DFT results

| Crystal | Space group | Method | Result |
|---|---|---|---|
| Rh3BaBAs | Cmcm | r2SCAN | imaginary part of the dielectric constant due to interband transitions at 3 eV 13; imaginary part of the dielectric constant due to interband transitions at 5 eV 6.2 |
| In2La | P6/mmm | r2SCAN | formation energy per atom -0.65 eV/atom |